Calculated properties

Task: estimate the Boltzmann equation in r2SCAN result for SrC2O2N2 (No. 9) (temperature: 300).
Answer: mean relative phonon linewidth at 300 K (BTE, r2SCAN) 4.33 % and relative coherence contribution to the lattice thermal conductivity at 300 K (BTE, r2SCAN) 44.45 %

Q: What does Boltzmann equation in r2SCAN give for Hg2CdSe3 (No. 9)?
A: The mean relative phonon linewidth at 300 K (BTE, r2SCAN) is 7.51 %.

Task: estimate the Boltzmann equation in r2SCAN+rVV10 result for PbLa2Te4 (No. 122).
Answer: mean relative phonon linewidth at 300 K (BTE, r2SCAN) 11.33 %

Task: estimate the Boltzmann equation in r2SCAN result for LaGe (No. 63) (temperature: 300).
Answer: mean relative phonon linewidth at 300 K (BTE, r2SCAN) 1.14 % and relative coherence contribution to the lattice thermal conductivity at 300 K (BTE, r2SCAN) 0.89 %

Task: estimate the Boltzmann equation in r2SCAN result for Y2SiTe (No. 141) (temperature: 300).
Answer: mean relative phonon linewidth at 300 K (BTE, r2SCAN) 0.84 % and relative coherence contribution to the lattice thermal conductivity at 300 K (BTE, r2SCAN) 1.32 %

Task: estimate the Boltzmann equation in r2SCAN result for Li2CaBr4 (No. 65) (temperature: 300).
Answer: mean relative phonon linewidth at 300 K (BTE, r2SCAN) 68.73 %

Task: estimate the Boltzmann equation in r2SCAN+rVV10 result for InSbTe3 (No. 11) (temperature: 300).
Answer: mean relative phonon linewidth at 300 K (BTE, r2SCAN) 3.70 % and relative coherence contribution to the lattice thermal conductivity at 300 K (BTE, r2SCAN) 11.74 %

Task: estimate the Boltzmann equation in r2SCAN+rVV10 result for Tl2Hg3Te4 (No. 15).
Answer: mean relative phonon linewidth at 300 K (BTE, r2SCAN) 8.80 %